- the reaction HCOOH* → HCOO* + H* on Rh(100): rev-vdW-DF2 (remark: this method missed its lab check) activation barrier from the adsorbed reactant 0.40 eV, energy of the transition state relative to the gas-phase reactant -0.39 eV
- TiSi₂ (Cmcm, no. 63), substitutional vanadium impurity at the Si site, lowest-energy inequivalent site: r²SCAN (remark: not checked against measurements) solution energy (against bulk V and bulk Si) 0.47 eV